First-principles data

We ran PW91 on BaTiS3 (P3m1) and found that its hole effective mass mh* harmonically averaged over directions is 0.988 m_e. When LiScTe2 (R-3m) is calculated with GGA-PBEsol, the hole effective mass mh* harmonically averaged over directions is 0.262 m_e. We ran r²SCAN on ZrCl4 (P2/c) (-3% uniaxial strain along [010]) (remark: doubtful) and found that its hole effective mass mh* harmonically averaged over directions is 1.753 m_e. We ran GGA-PBE on AlO3Sc (Cm) (remark: doubtful) and found that its hole effective mass mh* harmonically averaged over directions is 1.838 m_e.